First-principles data

| compound | space group | theory | crystal density [g/cc] | average nearest-neighbor distance ⟨d_NN⟩ [Å] | lattice parameter a [Å] | lattice parameter b [Å] | cell length c [Å] | conventional unit cell angle β [degrees] |
|---|---|---|---|---|---|---|---|---|
| Au3 In2 Sn2 | C2/m | GGA-PBE | 10.32 | 2.866 | 6.518 | 3.883 | 13.65 | 99.86 |